DFT results

r2SCAN meta-GGA run on trigonal ScAlIrO6 (space group P-31c, trigonal) finished: electric field gradient Vzz at Ir = 5.87 ×10²¹ V/m², asymmetry parameter of the electric field gradient at Ir = 0.05, magnitude of CQ(Ir) = 116 MHz, highest NQR transition frequency for Ir = 58.0 MHz
r2SCAN meta-GGA run on orthorhombic CaLa2PdPt2Sn3 (space group Amm2, orthorhombic) finished: electric field gradient Vzz at Pt = 42.7 ×10²¹ V/m², asymmetry parameter of the electric field gradient at Pt = 0.09
r2SCAN meta-GGA run on tetragonal SrAu4ZnIn (space group I-4m2, tetragonal) finished: electric field gradient Vzz at Au = 12.0 ×10²¹ V/m², asymmetry parameter of the electric field gradient at Au = 0.07
r²SCAN+rVV10 run on orthorhombic Sr3Pt2Bi3 (space group Cmcm, orthorhombic) finished: electric field gradient Vzz at Pt = 12.8 ×10²¹ V/m², asymmetry parameter of the electric field gradient at Pt = 0.34
r2SCAN meta-GGA run on Hf2CuAuGa2 (space group P3m1) finished: electric field gradient Vzz at Au = 1.83 ×10²¹ V/m², asymmetry parameter of the electric field gradient at Au = 0.00
r2SCAN meta-GGA run on tetragonal NiPtZnAl (space group P4mm, tetragonal) finished: electric field gradient Vzz at Pt = 8.84 ×10²¹ V/m², asymmetry parameter of the electric field gradient at Pt = 0.00
r2SCAN meta-GGA run on tetragonal SrNiIrB2 (space group I-4m2, tetragonal) finished: electric field gradient Vzz at Ir = 19.2 ×10²¹ V/m², asymmetry parameter of the electric field gradient at Ir = 0.00, magnitude of CQ(Ir) = 380 MHz, highest NQR transition frequency for Ir = 190 MHz
r²SCAN+rVV10 run on AuSnF6 (space group P-1) finished: electric field gradient Vzz at Au = -27.3 ×10²¹ V/m², asymmetry parameter of the electric field gradient at Au = 0.04, magnitude of CQ(Au) = 361 MHz, highest NQR transition frequency for Au = 181 MHz
r2SCAN meta-GGA run on orthorhombic NiIrCu (space group Cmcm, orthorhombic) finished: electric field gradient Vzz at Ir = 1.31 ×10²¹ V/m², asymmetry parameter of the electric field gradient at Ir = 0.58
r2SCAN meta-GGA run on orthorhombic Rh2IrIn3 (space group Cmmm, orthorhombic) finished: electric field gradient Vzz at Ir = -1.75 ×10²¹ V/m², asymmetry parameter of the electric field gradient at Ir = 0.47, magnitude of CQ(Ir) = 34.5 MHz, highest NQR transition frequency for Ir = 17.9 MHz
r2SCAN meta-GGA run on tetragonal NiPd2Pt (space group P4/mmm, tetragonal) finished: electric field gradient Vzz at Pt = -2.07 ×10²¹ V/m², asymmetry parameter of the electric field gradient at Pt = 0.00
r²SCAN+rVV10 run on rhombohedral K6OBr3 (space group R-3c, rhombohedral) finished: electric field gradient Vzz at K = -3.61 ×10²¹ V/m², asymmetry parameter of the electric field gradient at K = 0.09, magnitude of CQ(K) = 5.27 MHz, highest NQR transition frequency for K = 2.64 MHz, electric field gradient Vzz at O = 0.184 ×10²¹ V/m², asymmetry parameter of the electric field gradient at O = 0.00
r2SCAN meta-GGA run on tetragonal BaPt2InSn (space group P4/nmm, tetragonal) finished: electric field gradient Vzz at Ba = 0.29 ×10²¹ V/m², magnitude of CQ(Ba) = 1.63 MHz, highest NQR transition frequency for Ba = 0.817 MHz
r2SCAN meta-GGA run on rhombohedral Sc4Pd3Au (space group R-3m, rhombohedral) finished: electric field gradient Vzz at Au = 0.97 ×10²¹ V/m², asymmetry parameter of the electric field gradient at Au = 0.00, magnitude of CQ(Au) = 12.8 MHz, highest NQR transition frequency for Au = 6.41 MHz
r2SCAN meta-GGA run on orthorhombic SrCaPt2Zn (space group Imm2, orthorhombic) finished: electric field gradient Vzz at Pt = -35.3 ×10²¹ V/m², asymmetry parameter of the electric field gradient at Pt = 0.77
r2SCAN meta-GGA run on tetragonal BaIrZn2Sn (space group P4/mmm, tetragonal) finished: electric field gradient Vzz at Ir = 7.35 ×10²¹ V/m², asymmetry parameter of the electric field gradient at Ir = 0.00
r2SCAN meta-GGA run on tetragonal Ca2AuZn7 (space group P-4m2, tetragonal) finished: electric field gradient Vzz at Au = -5.85 ×10²¹ V/m², asymmetry parameter of the electric field gradient at Au = 0.00
r2SCAN meta-GGA run on orthorhombic Y2NiIrAl4 (space group Amm2, orthorhombic) finished: electric field gradient Vzz at Ir = -1.88 ×10²¹ V/m², asymmetry parameter of the electric field gradient at Ir = 0.79
r2SCAN meta-GGA run on MnPt3 (space group P63/mmc) finished: electric field gradient Vzz at Pt = 3.11 ×10²¹ V/m², asymmetry parameter of the electric field gradient at Pt = 0.93
r2SCAN meta-GGA run on tetragonal Zr2Pt2Ag (space group P4/mbm, tetragonal) finished: electric field gradient Vzz at Pt = 23.3 ×10²¹ V/m², asymmetry parameter of the electric field gradient at Pt = 0.06
r2SCAN meta-GGA run on rhombohedral Sc4Ru3Pt (space group R-3m, rhombohedral) finished: electric field gradient Vzz at Pt = -0.19 ×10²¹ V/m², asymmetry parameter of the electric field gradient at Pt = 0.00
r2SCAN meta-GGA run on tetragonal LaYIr2B2N2 (space group P4mm, tetragonal) finished: electric field gradient Vzz at Ir = 49.5 ×10²¹ V/m², asymmetry parameter of the electric field gradient at Ir = 0.08, magnitude of CQ(Ir) = 977 MHz, highest NQR transition frequency for Ir = 489 MHz
r2SCAN meta-GGA run on trigonal Ca2CuAu6 (space group P-3m1, trigonal) finished: electric field gradient Vzz at Au = -18.2 ×10²¹ V/m², asymmetry parameter of the electric field gradient at Au = 0.39, magnitude of CQ(Au) = 241 MHz, highest NQR transition frequency for Au = 123 MHz
r2SCAN meta-GGA run on cubic Nd3Os4Ge13 (space group Pm-3n, cubic) finished: electric field gradient Vzz at Os = 5.51 ×10²¹ V/m², asymmetry parameter of the electric field gradient at Os = 0.00, magnitude of CQ(Os) = 115 MHz, highest NQR transition frequency for Os = 57.3 MHz